[r2SCAN+rVV10, harmonic] Y3NiSn3 [#12]: single-axis r.m.s. atomic displacement √⟨u²⟩ of Sn at T = 298 K (r2SCAN with van der Waals correction) = 0.0851 Å